Calculated properties

| crystal | symmetry | functional | remark | mixing energy relative to CdSnP₂ and CdSnAs₂ in the I-42d structure [meV/atom] |
|---|---|---|---|---|
| Cd2Sn2As3P | C2 | DFT-LDA | doubtful: it includes the strain energy of another functional's geometry | 1.575 |
| CdSnAsP | I212121 | r2SCAN meta-GGA | - | 4.521 |